## monoclinic Mg2PbZnTe4 (Pm, no. 6), +0.5% uniaxial strain parallel to [100]
r2SCAN meta-GGA results
calculated smallest direct gap: 1.802 eV

## tetragonal ordered HgS0.4Te0.6 (I-4m2, no. 119)
SCAN0 results
calculated smallest direct gap: 0.302 eV